Computed values

Task: estimate the r²SCAN+rVV10 result for initially bare rutile SnO2(110), after replacing 7.0 O per nm² by 2 Cl each (1.29 nm² cell) (remark: a rebuilt layer, which a real surface needn't reach; sensitive to the slab's thickness).
Answer: mean Bader charge before the modification (surface Sn bonded to 2 Cl of the added atoms) 2.55 e, mean Bader charge after the modification (surface Sn bonded to 2 Cl of the added atoms) 2.48 e, mean length of the intact back bonds to O before the modification (surface Sn bonded to 2 Cl of the added atoms) 2.084 Å and mean length of the intact back bonds to O after the modification (surface Sn bonded to 2 Cl of the added atoms) 2.045 Å

Q: What does r²SCAN+rVV10 give for initially bare Cu(110), after adsorbing 8.4 S per nm² (0.72 nm² cell) (remark: a rebuilt layer, which a real surface needn't reach)?
A: The mean Bader charge before the modification (lifted surface Cu bonded to 3 S of the added atoms) is 0.00 e and the mean Bader charge after the modification (lifted surface Cu bonded to 3 S of the added atoms) is 0.51 e.

Q: What does r²SCAN+rVV10 give for initially bare amorphous HfO2, after adsorbing 10.0 HCl per nm² (1.20 nm² cell) (remark: a rebuilt layer, which a real surface needn't reach; one patch of a glass that a learned potential made)?
A: The mean Bader charge before the modification (lifted surface Hf bonded to 6 Cl of the added atoms) is 2.67 e and the mean Bader charge after the modification (lifted surface Hf bonded to 6 Cl of the added atoms) is 2.46 e.

Task: estimate the r²SCAN+rVV10 result for NiAl(110) + 13.0 O/nm² (adsorbed on the bare surface) (A = 0.92 nm² per surface cell) (remark: a rebuilt layer, which a real surface needn't reach; r2SCAN+rVV10's magnetism here may be an artefact).
Answer: mean Bader charge before the modification (lifted surface Al bonded to 4 O of the added atoms) 1.88 e and mean Bader charge after the modification (lifted surface Al bonded to 4 O of the added atoms) 2.57 e

Task: estimate the r²SCAN+rVV10 result for β-Si3N4(0001) with 6.0 NH2 and 6.0 NH per nm², after replacing 6.0 NH2 per nm² by F (1.50 nm² cell).
Answer: mean Bader charge before the modification (surface Si bonded to 1 F of the added atoms) 3.22 e, mean Bader charge after the modification (surface Si bonded to 1 F of the added atoms) 3.27 e, mean length of the intact back bonds to N before the modification (surface Si bonded to 1 F of the added atoms) 1.723 Å and mean length of the intact back bonds to N after the modification (surface Si bonded to 1 F of the added atoms) 1.709 Å

Task: estimate the r²SCAN+rVV10 result for initially bare RuAl(110), after adsorbing 16.0 Cl per nm² (1.00 nm² cell) (remark: a rebuilt layer, which a real surface needn't reach; r2SCAN+rVV10's magnetism here may be an artefact).
Answer: mean Bader charge before the modification (surface Ru bonded to 2 Cl of the added atoms) -1.83 e, mean Bader charge after the modification (surface Ru bonded to 2 Cl of the added atoms) -1.00 e, mean length of the intact back bonds to Al before the modification (surface Ru bonded to 2 Cl of the added atoms) 2.577 Å and mean length of the intact back bonds to Al after the modification (surface Ru bonded to 2 Cl of the added atoms) 2.598 Å

Q: What does r²SCAN+rVV10 give for initially bare m-ZrO$_2$($\bar{1}$11) after adsorption of 1.5 HBr/nm² (A = 1.33 nm² per surface cell)?
A: The mean Bader charge before the modification (surface O bonded to 1 H of the added atoms) is -1.21 e, the mean Bader charge after the modification (surface O bonded to 1 H of the added atoms) is -1.29 e, the mean length of the intact back bonds to Zr before the modification (surface O bonded to 1 H of the added atoms) is 1.979 Å and the mean length of the intact back bonds to Zr after the modification (surface O bonded to 1 H of the added atoms) is 2.172 Å.

Task: estimate the r²SCAN+rVV10 result for hydroxylated hexagonal La$_2$O$_3$(0001) (rearranged, surface OH) with 3.3 HCl/nm² adsorbed (A = 1.20 nm² per surface cell) (remark: a rebuilt layer, which a real surface needn't reach).
Answer: mean Bader charge before the modification (surface La bonded to 2 Cl of the added atoms) 2.14 e, mean Bader charge after the modification (surface La bonded to 2 Cl of the added atoms) 2.17 e, mean length of the intact back bonds to O before the modification (surface La bonded to 2 Cl of the added atoms) 2.462 Å and mean length of the intact back bonds to O after the modification (surface La bonded to 2 Cl of the added atoms) 2.499 Å

Q: What does r²SCAN+rVV10 give for initially bare amorphous InGaZnO4, after adsorbing 12.0 HCl per nm² (1.16 nm² cell) (remark: a rebuilt layer, which a real surface needn't reach; one patch of a glass that a learned potential made)?
A: The mean Bader charge before the modification (surface Ga bonded to 1 Cl of the added atoms) is 1.96 e, the mean Bader charge after the modification (surface Ga bonded to 1 Cl of the added atoms) is 1.95 e, the mean length of the intact back bonds to O before the modification (surface Ga bonded to 1 Cl of the added atoms) is 1.849 Å and the mean length of the intact back bonds to O after the modification (surface Ga bonded to 1 Cl of the added atoms) is 1.988 Å.

Task: estimate the r²SCAN+rVV10 result for hydroxylated wurtzite ZnO(0001) with 5.6 bridging OH per nm², plus 7.4 HCl per nm² adsorbed on it (A = 1.08 nm² per surface cell) (remark: a rebuilt layer, which a real surface needn't reach; the polar slab has an unscreened field).
Answer: mean Bader charge before the modification (lifted surface Zn bonded to 1 Cl of the added atoms) 1.34 e, mean Bader charge after the modification (lifted surface Zn bonded to 1 Cl of the added atoms) 1.30 e, mean length of the intact back bonds to O before the modification (lifted surface Zn bonded to 1 Cl of the added atoms) 2.155 Å and mean length of the intact back bonds to O after the modification (lifted surface Zn bonded to 1 Cl of the added atoms) 1.966 Å

Task: estimate the r²SCAN+rVV10 result for originally bare AlN(10$\bar{1}$0) in which 4.3 N per nm² were replaced by 3 Br apiece (A = 0.93 nm² per surface cell) (remark: a rebuilt layer, which a real surface needn't reach).
Answer: mean Bader charge before the modification (lifted surface Al bonded to 4 Br of the added atoms) 2.50 e and mean Bader charge after the modification (lifted surface Al bonded to 4 Br of the added atoms) 2.36 e

Task: estimate the r²SCAN+rVV10 result for originally adsorbate-free Si(100) with buckled dimer rows in p(2×2) order, with 1.7 HBr nm⁻² added by adsorption (A = 1.18 nm² per surface cell).
Answer: mean Bader charge before the modification (surface Si bonded to 1 Br of the added atoms) 0.32 e, mean Bader charge after the modification (surface Si bonded to 1 Br of the added atoms) 0.53 e, mean length of the intact back bonds to Si before the modification (surface Si bonded to 1 Br of the added atoms) 2.369 Å and mean length of the intact back bonds to Si after the modification (surface Si bonded to 1 Br of the added atoms) 2.373 Å

Q: What does r²SCAN+rVV10 give for the previously adsorbate-free (100) face of MgO loaded with 2.8 HCl per square nanometer (A = 1.41 nm² per surface cell) (remark: a rebuilt layer, which a real surface needn't reach)?
A: The mean Bader charge before the modification (surface O bonded to 1 H of the added atoms) is -1.74 e, the mean Bader charge after the modification (surface O bonded to 1 H of the added atoms) is -1.52 e, the mean length of the intact back bonds to Mg before the modification (surface O bonded to 1 H of the added atoms) is 2.104 Å and the mean length of the intact back bonds to Mg after the modification (surface O bonded to 1 H of the added atoms) is 2.150 Å.

Task: estimate the r²SCAN+rVV10 result for 4H-SiC(0001), with one H on each top Si atom, after adsorbing 3.1 HCl per nm² (A = 0.98 nm² per surface cell) (remark: a rebuilt layer, which a real surface needn't reach; on the hexagonally stacked one of this polytype's two terraces).
Answer: mean Bader charge before the modification (lifted surface C bonded to 1 H of the added atoms) -2.89 e, mean Bader charge after the modification (lifted surface C bonded to 1 H of the added atoms) -2.12 e, mean length of the intact back bonds to Si before the modification (lifted surface C bonded to 1 H of the added atoms) 1.879 Å and mean length of the intact back bonds to Si after the modification (lifted surface C bonded to 1 H of the added atoms) 1.913 Å

Task: estimate the r²SCAN+rVV10 result for Cl-covered Mo(110) at a coverage of 1.2 Cl atoms/nm², starting from the clean surface (A = 0.84 nm² per surface cell).
Answer: mean Bader charge before the modification (surface Mo bonded to 1 Cl of the added atoms) -0.07 e, mean Bader charge after the modification (surface Mo bonded to 1 Cl of the added atoms) 0.12 e, mean length of the intact back bonds to Mo before the modification (surface Mo bonded to 1 Cl of the added atoms) 2.695 Å and mean length of the intact back bonds to Mo after the modification (surface Mo bonded to 1 Cl of the added atoms) 2.721 Å

Task: estimate the r²SCAN+rVV10 result for hydroxylated anatase TiO$_2$(001), with 4.7 terminal OH per nm², after replacing 0.8 OH per nm² by F (A = 1.28 nm² per surface cell).
Answer: mean Bader charge before the modification (surface Ti bonded to 1 F of the added atoms) 2.32 e, mean Bader charge after the modification (surface Ti bonded to 1 F of the added atoms) 2.35 e, mean length of the intact back bonds to O before the modification (surface Ti bonded to 1 F of the added atoms) 1.918 Å and mean length of the intact back bonds to O after the modification (surface Ti bonded to 1 F of the added atoms) 1.912 Å